Simulation summary

When the neutral Al<sub>In</sub> defect (site 3 of 3) in monoclinic ScIn<sub>3</sub>Al<sub>2</sub>N<sub>6</sub> in Cm, No. 8 (36-atom cell, from the pure elements) is calculated with PBEsol, the defect formation energy is -2.5 eV. When the neutral Al<sub>i</sub> defect in monoclinic GaAl<sub>5</sub>N<sub>6</sub> in Cm, No. 8 (24-atom cell, from the pure elements) is calculated with PBE+D3(BJ) (remark: doubtful: it includes the strain energy of another functional's geometry), the defect formation energy is 6.8 eV. When the neutral Ti<sub>Nb</sub> defect (next to 6 Si and 4 Ti) in orthorhombic TiNb<sub>2</sub>TaSi<sub>4</sub> in Pmm2, No. 25 (32-atom cell, from the pure elements) is calculated with optB88-vdW (remark: doubtful: it includes the strain energy of another functional's geometry), the defect formation energy is -0.3 eV. We ran r2SCAN on the neutral v<sub>P</sub> defect (next to 4 Al, 1 Ga and 1 Sc) in tetragonal ScGaAl<sub>2</sub>P<sub>4</sub> in P4/mmm, No. 123 (under +3% of biaxial strain in the (001) plane, 32-atom cell, from the pure elements) and found that its defect formation energy is 1.1 eV. When a neutral Ba vacancy (site 2 of 2) in Ba3P4 in Cc (28-atom cell, P-rich) is calculated with PBE+D3(BJ) (remark: doubtful: it includes the strain energy of another functional's geometry), the defect formation energy is 2.1 eV. When the neutral Sb<sub>Se</sub> defect (next to 3 Bi and 3 Sb) in monoclinic BiSb<sub>3</sub>Se<sub>3</sub>Te<sub>3</sub> in Cm, No. 8 (30-atom cell, from the pure elements) is calculated with PBE+D3(BJ), the defect formation energy is 1.4 eV. When the neutral v<sub>S</sub> defect (3-fold site) in monoclinic Sr<sub>2</sub>MgB<sub>2</sub>S<sub>6</sub> in C2/m, No. 12 (33-atom cell, from the pure elements) is calculated with PBE (remark: doubtful: it includes the strain energy of another functional's geometry), the defect formation energy is 3.5 eV. When the neutral v<sub>Se</sub> defect in a sheet of TaSe<sub>2</sub> (36-atom cell, Se-rich) is calculated with r2SCAN, the defect formation energy is 1.5 eV.